r2SCAN gives Sr2RhF7 (P2_1/c, monoclinic) a highest polar longitudinal frequency of 574 cm-1.
r2SCAN predicts that MgGaAlO4 (P4122) has a highest polar longitudinal frequency of 808 cm-1.
r2SCAN gives ordered Zr0.5Ti0.5O2 (P1, triclinic) a highest polar longitudinal frequency of 829 cm-1.
r²SCAN+U and HSE06 gives MgFeGaO4 (Imma, orthorhombic) a highest polar longitudinal frequency of 700 cm-1.
r²SCAN+U and HSE06 predicts that CrO(PO4) (Pnma) has a highest polar longitudinal frequency of 1189 cm-1.
r²SCAN and r²SCAN+rVV10 gives Ba6N2Te3 (R-3c, rhombohedral) a highest polar longitudinal frequency of 389 cm-1.
r2SCAN predicts that Ca2YSbO6 (R3, rhombohedral) has a highest polar longitudinal frequency of 728 cm-1.
r2SCAN gives BaSi2P2 (P4_2mc, tetragonal) a highest polar longitudinal frequency of 480 cm-1.